DFT results

| compound | system | theory | remark | result |
|---|---|---|---|---|
| OH-terminated amorphous Al2O3 (7.2 OH nm⁻²) | reaction O-H* + AlMe3 → O-AlMe2* + CH4 (AlMe3 = trimethylaluminium) at a full inhibitor layer of bis(dimethylamino)dimethylsilane (bound by SiMe2(NMe2)2 + H* → SiC4H12N* + C2H7N; 1.8 per nm²), less one molecule per cell,, 1.11 nm² cell, gas at 10 Pa | transition-state theory on HSE06-D3(BJ)//r²SCAN+rVV10 | not checked against measurements; one patch of a glass that a learned potential made; the slab has a lower form; with estimated vibrations | log10 of the net rate per site in s⁻¹, ignoring competing reactions (150 °C) 3.3; log10 of the net rate per site in s⁻¹, ignoring competing reactions (250 °C) 4.4; log10 of the net rate per site in s⁻¹, ignoring competing reactions (350 °C) 4.4 |
| amorphous Si3N4 with surface densities of 4.3 NH2 and 4.3 NH per nm² | reaction Ru(tmm)(CO)3 → Ru(tmm)(CO)2* + CO (Ru(tmm)(CO)3 = tricarbonyl(trimethylenemethane)ruthenium) at a full inhibitor layer of 1,2,4-triazole (bound by triazole + NH2* → C2H2N3* + NH3; 3.4 per nm²), less one molecule per cell,, 1.16 nm² cell, gas at 10 Pa | transition-state theory on r²SCAN+rVV10 | not checked against measurements; its edge-sharing tetrahedra may be unusually reactive; one patch of a glass that a learned potential made; the slab has a lower form; with estimated vibrations | log10 of the net rate per site in s⁻¹, ignoring competing reactions (150 °C) -15.6; log10 of the net rate per site in s⁻¹, ignoring competing reactions (250 °C) -12.7; log10 of the net rate per site in s⁻¹, ignoring competing reactions (350 °C) -10.7 |
| bare Ru(0001) surface | reaction C3H7O* → C3H6 + O* + H* at a full inhibitor layer of isopropanol (bound by iPrOH → C3H7O* + ½ H2; 3.8 per nm²), 1.57 nm² cell | transition-state theory on r²SCAN+rVV10 | this method missed its lab check on layers' densities and losses; other bonds change too; the loss may only thin the layer; the product can fall back, so it assumes a further step that takes 1 s; the products may lie far above their lowest places; the saddle may be that of another motion; with estimated vibrations | log10 of the net rate per site in s⁻¹, ignoring competing reactions (150 °C) 0.5; log10 of the net rate per site in s⁻¹, ignoring competing reactions (250 °C) 1.1; log10 of the net rate per site in s⁻¹, ignoring competing reactions (350 °C) 0.9; log10 of the net rate per site in s⁻¹, ignoring competing reactions (450 °C) 0.8 |
| OH-terminated amorphous SiO2 (4.1 OH nm⁻²) | reaction [C2H3O2]* + CoCp2 → C5H5* + [C2H3O2]Co(C5H5) (CoCp2 = bis(cyclopentadienyl)cobalt) at a full inhibitor layer of acetic acid (bound by AcOH + OH* → C2H3O2* + H2O; 3.4 per nm²), 1.45 nm² cell, gas at 10 Pa | transition-state theory on rev-vdW-DF2//r²SCAN+rVV10 | not checked against measurements; a higher saddle may lie on the way; from a constrained structure, not a true saddle; one patch of a glass that a learned potential made; the slab has a lower form; with estimated vibrations | log10 of the net rate per site in s⁻¹, ignoring competing reactions (150 °C) -14.1; log10 of the net rate per site in s⁻¹, ignoring competing reactions (250 °C) -11.7; log10 of the net rate per site in s⁻¹, ignoring competing reactions (350 °C) -10.0 |
| bare W(110) | reaction [C2H5O]* + HfCp(NMe2)3 → NMe2* + [C2H5O]Hf(C5H5)(NMe2)2 (HfCp(NMe2)3 = (cyclopentadienyl)tris(dimethylamido)hafnium) at a full inhibitor layer of ethanol (bound by EtOH → C2H5O* + ½ H2; 6.7 per nm²), 1.48 nm² cell, gas at 10 Pa | transition-state theory on optB88-vdW//r²SCAN+rVV10 | not checked against measurements; an inhibitor lifts off the surface, over an unknown barrier; from a constrained structure, not a true saddle; the final products' energy is unknown; with estimated vibrations | log10 of the net rate per site in s⁻¹, ignoring competing reactions (150 °C) -52.6; log10 of the net rate per site in s⁻¹, ignoring competing reactions (250 °C) -43.9; log10 of the net rate per site in s⁻¹, ignoring competing reactions (350 °C) -38.0 |
| OH-terminated amorphous HfO2 (6.7 OH nm⁻²) | reaction HfCl4 → HfCl3* + Cl* at a full inhibitor layer of HCOOH (bound by HCOOH + OH* → CHO2* + H2O; 6.7 per nm²), less one molecule per cell,, 1.19 nm² cell, gas at 10 Pa | transition-state theory on optB88-vdW//r²SCAN+rVV10 | not checked against measurements; from a constrained structure, not a true saddle; one patch of a glass that a learned potential made; other bonds change too; the product can fall back, so it assumes a further step that takes 1 s; with estimated vibrations | log10 of the net rate per site in s⁻¹, ignoring competing reactions (150 °C) -0.7; log10 of the net rate per site in s⁻¹, ignoring competing reactions (250 °C) -0.2; log10 of the net rate per site in s⁻¹, ignoring competing reactions (350 °C) -1.5 |
| bare Cu(111) | reaction Ru(EtCp)2 → C14H17Ru* + H* (by C-H scission; Ru(EtCp)2 = bis(ethylcyclopentadienyl)ruthenium) at a full inhibitor layer of 1,3-dimethylimidazol-2-ylidene (bound by IMe → C5H7N2* + ½ H2; 3.4 per nm²), less one molecule per cell,, 1.48 nm² cell, gas at 10 Pa | transition-state theory on optB88-vdW//r²SCAN+rVV10 | not checked against measurements; an unconfirmed saddle; assumes that the H is carried off; with estimated vibrations | log10 of the net rate per site in s⁻¹, ignoring competing reactions (150 °C) -9.4; log10 of the net rate per site in s⁻¹, ignoring competing reactions (250 °C) -7.7; log10 of the net rate per site in s⁻¹, ignoring competing reactions (350 °C) -6.5 |
| clean TiN(100) | reaction RuCp2 → C10H9Ru* + H* (by C-H scission, on the surface's metal atoms; RuCp2 = bis(cyclopentadienyl)ruthenium) at a full inhibitor layer of butanal (bound by butanal → C4H7O* + ½ H2; 5.6 per nm²), 1.78 nm² cell, gas at 10 Pa | transition-state theory on r²SCAN+rVV10 | not checked against measurements; from a constrained structure, not a true saddle; the final products' energy is unknown; with estimated vibrations | log10 of the net rate per site in s⁻¹, ignoring competing reactions (150 °C) -59.5; log10 of the net rate per site in s⁻¹, ignoring competing reactions (250 °C) -48.1; log10 of the net rate per site in s⁻¹, ignoring competing reactions (350 °C) -40.3 |
| OH-terminated amorphous TiO2 (4.1 OH nm⁻²) | reaction [C5H7O2]* + MoO2Cl2 → Cl* + [C5H7O2]MoO2Cl* at a full inhibitor layer of acetylacetone (enol) (bound by Hacac + OH* → C5H7O2* + H2O; 2.0 per nm²), 1.46 nm² cell, gas at 10 Pa | transition-state theory on ωB97M-V//r²SCAN+rVV10 | not checked against measurements; from a constrained structure, not a true saddle; in the adsorbed product the ligand only bridges to the surface; one patch of a glass that a learned potential made; the constraint may raise the top; the product can fall back, so it assumes a further step that takes 1 s; the top lies beyond the product, and no barrier on the way was located; with estimated vibrations | log10 of the net rate per site in s⁻¹, ignoring competing reactions (550 °C) -7.6 |